{"formula": "La2Mn3ZnSi4", "sg": "P-4m2", "case": "no spin", "xc": "AM05", "remark": "doubtful: it includes the strain energy of another functional's geometry", "energy relative to the ferromagnetic start [meV per Mn atom]": 235.4}